Simulation summary

MgIn2SeS3 (P1) was studied in PBEsol, where its lowest zone-center optical phonon frequency (negative if imaginary) equals 74.66 cm-1, its one-third of the trace of the high-frequency dielectric tensor equals 5.923 and its long-wavelength index of refraction (isotropic average) equals 2.434. CsK2Na2H5 (C2/m) was studied in r2SCAN, where its lowest zone-center optical phonon frequency (negative if imaginary) equals 34.58 cm-1. Within PET-OMAD-S (machine-learned potential), LuMo5 (P4/mmm) (-0.5% uniaxial strain along [100]) is found to have a lowest zone-center optical phonon frequency (negative if imaginary) of 75.92 cm-1. RbKAgRhH6 (P3m1) was studied in PET-OMAD-S (machine-learned potential), where its lowest zone-center optical phonon frequency (negative if imaginary) equals 24.51 cm-1. Within PET-OMAD-S (machine-learned potential), Mo2Si (I4/mcm) is found to have a lowest zone-center optical phonon frequency (negative if imaginary) of 163.3 cm-1. Within MACE-MPA-0 (machine-learned potential), Sr2Cu3Ge (R-3m) is found to have a lowest zone-center optical phonon frequency (negative if imaginary) of -64.18 cm-1. Within r2SCAN, ordered Ba0.5Ca0.5Se (P63/mmc) is found to have a lowest zone-center optical phonon frequency (negative if imaginary) of 52.86 cm-1. RhCuAl2 (P4/mmm) was studied in LDA, where its lowest zone-center optical phonon frequency (negative if imaginary) equals 132.8 cm-1. MgIn2Se2Te2 (P1) was studied in PBEsol, where its lowest zone-center optical phonon frequency (negative if imaginary) equals 53.59 cm-1. Cu2CdCl4 (P-42m) (keeping the Cu2ZnCl4 lattice) was studied in r2SCAN+D3(BJ), where its lowest zone-center optical phonon frequency (negative if imaginary) equals 23.47 cm-1. Within r2SCAN, Mg4Se3Te (Cm) is found to have a lowest zone-center optical phonon frequency (negative if imaginary) of 50.78 cm-1. Within SG4, Sc2InGaO6 (P-3m1) (-3% [0001] uniaxial strain) is found to have a lowest zone-center optical phonon frequency (negative if imaginary) of 70.89 cm-1. Within PBEsol, Rb2LiAlF6 (P-3m1) (biaxially strained by -3% in the (11-20) plane, cell otherwise fixed) is found to have a lowest zone-center optical phonon frequency (negative if imaginary) of 56.60 cm-1. Within PET-MAD-S 1.6 (machine-learned potential), Li2TlPO4 (I-42m) (-1.5% uniaxial strain along [100]) is found to have a lowest zone-center optical phonon frequency (negative if imaginary) of 37.82 cm-1. Within r2SCAN+rVV10, TiTe2 (P63/mmc) is found to have a lowest zone-center optical phonon frequency (negative if imaginary) of 25.91 cm-1. ZrSe2 (R-3m) (on the lattice of ZrS2) was studied in rVV10, where its lowest zone-center optical phonon frequency (negative if imaginary) equals 29.04 cm-1. Within r2SCAN, LiRhF4 (Cmmm) is found to have a lowest zone-center optical phonon frequency (negative if imaginary) of 57.71 cm-1. Y2ScInN4 (Pmmm) was studied in MACE-MPA-0+D3(BJ) (machine-learned potential), where its lowest zone-center optical phonon frequency (negative if imaginary) equals 20.18 cm-1. Within HSE06, Zn6SeSTe4 (I222) ((010)-plane biaxial strain: -2.4%) is found to have a lowest zone-center optical phonon frequency (negative if imaginary) of 48.57 cm-1. Ba2ZrTiN4 (P4mm) (biaxially strained by +2.4% in the (001) plane, cell otherwise fixed) was studied in LDA, where its lowest zone-center optical phonon frequency (negative if imaginary) equals 71.69 cm-1. Within PBEsol, Be2CdZn2S5 (R3m) is found to have a lowest zone-center optical phonon frequency (negative if imaginary) of 42.38 cm-1, a one-third of the trace of the high-frequency dielectric tensor of 5.895, a long-wavelength index of refraction (isotropic average) of 2.428 and a Δn (ne − no) of 0.073. SrRu2O6 (P-31m) (biaxially strained by +1.6% in the (10-10) plane, cell otherwise fixed) was studied in PET-MAD-S 1.6 (machine-learned potential), where its lowest zone-center optical phonon frequency (negative if imaginary) equals 109.0 cm-1. Within PET-OMat-S (machine-learned potential), Sr2Ag2PAs (P-6m2) is found to have a lowest zone-center optical phonon frequency (negative if imaginary) of 59.78 cm-1. LiNbO2 (P63/mmc) (-1% biaxial strain in the (10-10) plane) was studied in SOGGA, where its lowest zone-center optical phonon frequency (negative if imaginary) equals 77.04 cm-1, its one-third of the trace of the high-frequency dielectric tensor equals 8.566 and its long-wavelength index of refraction (isotropic average) equals 2.927.